Computed values

adsorbed NH3 on Me-amd-precovered (1.9 nm⁻²) Ru(0001), 1.59 nm² cell, Me-amd: N,N'-dimethylacetamidinate by rev-vdW-DF2 => d_min(N–Ru), adsorbate N to surface Ru 2.21 Å, longest intra-adsorbate N-H bond length 1.03 Å